When Ba3B2N4 (P212121) is calculated with r²SCAN+rVV10, the E_f is -1.3 eV/atom.

When AlAcO3 (Pm-3m) is calculated with r²SCAN+rVV10, the electron DOS mass is 0.71 m0, the hole DOS mass is 6.68 m0, the closest approach in energy of the next band to the lowest conduction band in the vicinity of the CBM is 0.00 eV, the m*e along the lightest axis is 0.45 m0, the effective electron mass mn* in the direction of largest mass is 0.45 m0 and the energy separation between the CBM and the opposite-spin conduction band edge is 0.00 eV.